[DD-r2SCAN] 2H-aluminum nitride, vacancy–Ge complex (VN–GeAl), net spin moment: 1 μB for charge -1, 0 μB for charge -2, metastable defect configuration for charge -1 (remark: one charge is never the lowest (negative U); a lower electronic state was found; such values missed their lab check): relaxation energy (charge -1, from the geometry of charge -2) = 0.99 eV, Huang Rhys factor (charge -1, from the geometry of charge -2) = 30, effective phonon energy (charge -1, along the -1/-2 configuration coordinate) = 28 meV, relaxation energy (charge -2, from the geometry of charge -1) = 1.07 eV, Huang Rhys factor (charge -2, from the geometry of charge -1) = 32, effective phonon energy (charge -2, along the -1/-2 configuration coordinate) = 29 meV
[RPBE] a single N adatom on Ta(100) (remark: not checked against measurements): adsorption energy from the free atom (negative if bound) = -7.806 eV
[r2SCAN on HSE06 geometries] α-aluminum oxide (No. 167), vacancy–Zn complex (VAl–ZnAl), charge -2, spin 1, about C1 symmetry, nucleus: Al with 6 O at 1.83 to 1.99 Å, 1.92 Å from the atom with the most spin: quadrupole coupling eQVzz/h of ²⁷Al = 3.19 MHz, net spin on the atom (in its Voronoi cell) = -0.006 electrons
[binary-encounter-Bethe (BEB) theory on G0W0 levels//ωB97X-D3(BJ)] gaseous SnH2(OMe)2, name: dihydridodimethoxotin (remark: not checked against measurements): electron-impact ionization rate coefficient (Maxwellian electrons, kT = 2 eV) = 2.7e-16 m³/s, electron-impact ionization rate coefficient (Maxwellian electrons, kT = 3 eV) = 2.5e-15 m³/s, electron-impact ionization rate coefficient (Maxwellian electrons, kT = 5 eV) = 1.7e-14 m³/s, electron-impact ionization rate coefficient (Maxwellian electrons, kT = 10 eV) = 9.5e-14 m³/s
[HSE06-D3(BJ)//r2SCAN+rVV10] fluorinated monoclinic ZrO2(001), with 7.5 bridging F per nm², etch step *ZrF2 + *O + HF(g) + HF(g) → *ZrF2-F + *O-H + HF(g) (HF splitting its H-F bond over ZrF2 and O, with a second HF as the proton's relay), 1.07 nm² cell (remark: not checked against measurements; no saddle was found; the barrier from the intact adsorbed state is unknown): overall barrier (largest rise from any state to a later one, desorption included) = 0.57 eV
[TASK on r2SCAN geometries] arsenic-doped R3m InGaZnO4 with a dopant concentration of 1.4×10²¹ cm⁻³ (11.1% of the zinc sites), crystal with Ga and Zn in separate layers, ordered array of neutral dopants, lattice fixed at undoped r2SCAN, site symmetry 1, no SOC (remark: not checked against measurements): calculated band gap of the undoped host = 2.671 eV
[RPBE//rev-vdW-DF2] reaction Si(CH3)3(OCH(CH2N(CH3)2)(CH3))* → dmap* + Si(CH3)3* on Cu(111), dmap: 1-dimethylamino-2-propoxide (remark: the reactant is unbound in this method, so this means little): activation barrier from the adsorbed reactant = 2.49 eV
[DFT-HSE06] hafnium orthosilicate (No. 141), vacancy–F complex (VHf–FO), charge 0, spin 1/2, about C1 symmetry, nucleus: Hf with 8 O at 1.97 to 2.39 Å, 2.39 Å from the atom with the most spin (remark: this charge is never the stable one; the isotropic part lacks core polarization): principal ¹⁷⁷Hf hyperfine value (smallest in size) = -10.2 MHz, principal ¹⁷⁷Hf hyperfine value (middle in size) = -10.6 MHz, principal ¹⁷⁷Hf hyperfine value (largest in size) = -11.7 MHz
[ωB97M-V/SMD//B3LYP-D4 with 12 explicit outer waters] [La(C6H4O2)(OH)(H2O)4] (solvent: water), pentagonal bipyramidal, singlet, ligand bound by 2 phenolic O; ligand, in any protonation state: catecholate: total intrinsic atomic orbital charge on the outer waters = -0.20 e
[r2SCAN+rVV10] Mo(110)/wz-Al0.67Sc0.33N(0001)/Mo(110) heterostructure under short-circuit conditions, 8 cation planes thick, ordered alloy with zigzag chains of the rarer cation, bcc Mo strained to fit the film, abrupt single-domain model, with Pt in place of the metal of the electrode's first plane at its top interface, polarized away from the top interface, at the interface that the polarization points away from (remark: not checked against measurements; an electrode reconstructed): distance from the film's outermost cations to the electrode's first plane = 2.64 Å, buckling of the electrode's first plane = 0.31 Å, Bader charge of the nearer half of the electrode = 1.06 e/nm², mean Bader charge of the film's outermost N = -1.89 e, greatest height of the film's N beyond its outermost cations = 0.66 Å
[DFT-PBEsol] α-cristobalite SiO2(101) surface with 4.9 single silanol groups per nm², band of the O-H stretch of weakly hydrogen-bonded OH bonded to Si (the lower in wavenumber of 2 such; one mode per cell) at the reacting site before the step O-H* + GaMe3 → O-GaMe2* + CH4, supercell cross-section 1.6 nm² (remark: such values missed their lab check in r2SCAN+rVV10): harmonic wavenumber = 3493 cm-1
[PBEsol on r2SCAN+rVV10 geometries] vacuum-separated Hf0.5Zr0.5O2 (010) slab containing 6 cation planes and constructed from the non-centrosymmetric orthorhombic structure (space group Pca2_1), [001] polar axis, layer-by-layer Hf/Zr ordering, biaxial strain ε = +3%, adsorbate-free (remark: not checked against measurements; it may have no barrier to the lower form; only metastable): surface energy (mean of both faces, relative to the equally strained crystal) = 1.64 J/m², energy relative to the bulk monoclinic (P21/c) phase without strain = 609.9 meV per cation, magnitude of the difference between its faces' vacuum levels = 0.00 eV
[PW6B95-D3(BJ)//ωB97X-D3(BJ)] gas-phase reaction Ta(CH3)3Cl2 + CH3SH → Ta(CH3S)(CH3)2Cl2 + CH4 (remark: the same calculation in ωB97M-V missed its lab check on transition metals' reaction enthalpies): reaction enthalpy at 298 K = -111.6 kJ/mol
[HSE06 on r2SCAN+rVV10 geometries] tetragonal HfO2 in P42/nmc with La at 3.12% and Y at 3.12% of the cation sites and O vacancies at 1.56% of the O sites for charge neutrality, 0 GPa, Hf30LaYO63 quasirandom supercell, single configuration (remark: not checked against measurements; the tetragonal cell is distorted, and is tetragonal only on average): calculated band gap (counting any defect levels) = 5.90 eV
[LAK on r2SCAN geometries] amorphous indium gallium zinc oxide with an atomic ratio of In:Ga:Zn = 1:2:1, H atom (neighbours Zn at 1.76 Å (which has 3 O), In at 1.99 Å (5 O); nearest O at 2.75 and 2.79 Å) at an O vacancy holding two H (charge +2; as one H on metal and a hydroxyl; the missing O was bonded to 2 In, 1 Ga and 1 Zn; nearest metals Zn at 2.0 Å, In at 2.2 Å, In at 2.3 Å, Ga at 2.5 Å and In at 3.4 Å) (remark: such values missed their lab check, which had only other elements; a learned potential made the glass; the sign means little, as η is near 1): quadrupole coupling C_Q of ²H = 0.035 MHz, field-gradient asymmetry η = 0.97
[LAK on r2SCAN geometries] amorphous indium gallium zinc oxide with an atomic ratio of In:Ga:Zn = 2:3:1, O atom (bonded to 3 Ga; 2.61 Å from the defect) at an O vacancy with one H 2.0 Å away (charge -1; as H on metal; the missing O was bonded to 1 In and 2 Ga; the metals nearest to the vacant site are In at 1.5 Å, Ga at 2.0 Å, Ga at 2.6 Å, Zn at 3.3 Å and Ga at 3.4 Å) (remark: such values missed their lab check; a learned potential made the glass; it may ionize in a larger cell; metals trap two of the electrons, and in HSE06 such forms are almost never as stable as charge +1): quadrupole coupling C_Q of ¹⁷O = 4.42 MHz
[DFT-r2SCAN] a-InGaO (In:Ga = 1:2), O atom (bonded to 1 In and 2 Ga; 2.58 Å from the defect) at interstitial H (charge -1; as H on metal; nearest metals In at 1.8 Å, In at 1.9 Å, Ga at 2.6 Å, Ga at 3.0 Å and Ga at 3.1 Å) (remark: not checked against measurements; a learned potential made the glass; usually not the lowest form at this charge; includes a lasting rearrangement of the glass; without the cell's charged background, about 0.2 eV higher per unit of positive charge; with the core hole its sign may differ): initial-state O 1s binding-energy shift (relative to its element's mean in the defect-free film) = -0.29 eV, initial-state O 1s binding-energy shift (relative to the same atom without the defect) = -0.35 eV
[r2SCAN+rVV10//rev-vdW-DF2] Ni(CH2CHCH2)2 at Ni-terminated Ni2Si(100) (δ phase, b < a < c axis convention) precovered by 2.9 N(CH3)2 per nm², cell cross-section 1.05 nm^2 (remark: the same calculation in rev-vdW-DF2 missed its lab check on clean surfaces; the layer rearranges into a higher form than its reference, and a lower one may exist; an adsorbed state may be short-lived): adsorption energy (negative if bound) = -1.77 eV
[LAK on r2SCAN geometries] amorphous In-Zn oxide (In:Zn = 5:1), O atom (bonded to 3 In; 3.06 Å from the defect) at interstitial H (charge +1; as a hydroxyl; nearest metals Zn at 2.4 Å, In at 2.6 Å, In at 2.7 Å, In at 2.8 Å and Zn at 2.8 Å) (remark: such values missed their lab check; a learned potential made the glass; the sign means little, as η is near 1): quadrupole coupling C_Q of ¹⁷O = 2.60 MHz
[ωB97M-V/C-PCM//B3LYP-D4] the aqueous cleavage of the Ge-O bond of Ge(GeH3)3-OH (a cluster model of germanium) by OH⁻, 3 further explicit waters, etchant at 1 mol/L, associative path (remark: this method missed its lab check; the change with temperature is unreliable; rough, as its top isn't a saddle): log10 of the Eyring rate per bond in s⁻¹ (80 °C, 1 mol/L of etchant) = 4.7
[RPBE//rev-vdW-DF2] the reaction Si2H6* → SiH3SiH2* + H* on Si-terminated MnP-type RhSi(011) (axes b < a < c) precovered with 12.6 Si per nm², 1.58 nm² cell (remark: the search may have missed a lower arrangement of the layer; the clean surface was searched harder than the layer; it binds differently on the clean surface): energy of the transition state less that on the clean surface, both relative to the gas = 0.48 eV
[HSE06 ΔSCF on r2SCAN+rVV10 geometries] pristine rutile TiO2(110), C atom (in C2H5; bonded to 3 H and C) of the adsorbed product of the step ZnEt2 → ZnEt* + Et*, surface coverage 0.87 nm⁻² (remark: not checked against measurements; the product may have lower forms): core-level C 1s binding-energy shift (relative to C bonded to 3 H and C in gaseous ZnEt2) = -0.40 eV
[transition-state theory with Eckart tunneling on CCSD(T)//ωB97X-D3(BJ)] the gas-phase protolysis WH3F3 + H2 → WH4F2 + HF (remark: the same calculation in ωB97M-V missed its lab check on rates; its basis overbinds saddles with such heavy atoms, so the barrier is probably too low): log10 of the rate constant in cm³ molecule⁻¹ s⁻¹ (100 °C, high-pressure limit) = -28.8, log10 of the rate constant in cm³ molecule⁻¹ s⁻¹ (200 °C, high-pressure limit) = -25.3, log10 of the rate constant in cm³ molecule⁻¹ s⁻¹ (300 °C, high-pressure limit) = -23.0, log10 of the rate constant in cm³ molecule⁻¹ s⁻¹ (400 °C, high-pressure limit) = -21.4
[RPA@PBEsol//r2SCAN+rVV10] Sn_6 cluster on monolayer WS2, without surface reaction (remark: the flat form isn't level; not checked against measurements; its convergence wasn't tested): energy of the heaped or upright form less the flat-lying form = -1.20 eV
[r2SCAN-D4//ωB97X-D3(BJ)] gaseous TiH, name: titanium monohydride: adiabatic electron affinity = 0.54 eV
[r2SCAN+rVV10] C2H6 adsorbed on bare θ-TaN(0001), ending in Ta, coverage 1.12 per nm², intact (remark: the surface is metastable, as it has a lower form): deformation energy of the surface = 0.06 eV, deformation energy of the adsorbate = 0.04 eV, interaction energy of the deformed adsorbate and surface = -0.38 eV, nonlocal dispersion term of the adsorption energy = -0.24 eV
[DFT-r2SCAN] silicon carbide (No. 216), under (110)[001] shear, all other stress components relaxed: strain normal to the plane (at 1.4% shear strain) = 0.0 %, strain normal to the plane (at 3.5% shear strain) = 0.0 %, strain normal to the plane (at 7% shear strain) = 0.2 %, strain normal to the plane (at 10.5% shear strain) = 0.4 %, strain normal to the plane (at 14% shear strain) = 0.8 %, strain normal to the plane (at 17.5% shear strain) = 1.5 %
[HSE06 on r2SCAN+rVV10 geometries] HfO2 (Pca2₁) doped with Ti at 12.5% of the cation sublattice, (111) layer under equibiaxial strain of -2%, one Hf28Ti4O64 special quasi-random cell, domain-wall-free polarization reversal through the tetragonal phase (remark: the tetragonal structure is distorted): calculated band gap (at the transition state) = 4.84 eV
[HISS] monoclinic hafnia (No. 14), Ta–Ba complex (TaHf–BaHf), spin-polarized, total moment 1 μB at charge state -2 and 2 μB at charge state -3 (remark: the spin is unsure; the pair isn't bound at some charges): mass-weighted displacement ΔQ between the charge states (-2/-3) = 1.74 amu^½ Å, largest displacement of an atom between the charge states (-2/-3) = 0.09 Å
[rev-vdW-DF2] CH3N(CH2)CH3(ads) on Ni2Al3(10-11) with Al termination (remark: this method missed its lab check): formation energy (against CH4(g), NH3(g) and H2(g)) = 1.37 eV
[DFT-r2SCAN] zinc-blende gallium(III) arsenide, Zr incorporated on the Ga sublattice (ZrGa), charge-neutral, 1 unpaired spin: displacement of Zr from the lattice site = 0.00 Å
[LAK on r2SCAN+rVV10 geometries] hexagonal 2H-MoS2 (P63/mmc) with S sites 2.08% occupied by F (7.7×10²⁰ dopants/cm³), bulk layered material, dopants in the neutral charge state, periodically repeated, pristine-host r2SCAN+rVV10 cell, Cs (m) point symmetry at the dopant site, without SOC (remark: not checked against measurements; another form is close in energy, and other methods may prefer it; other states lie between the host-like edges): calculated gap between the doped cell's filled and empty bands (at the sampled k-points) = 0.742 eV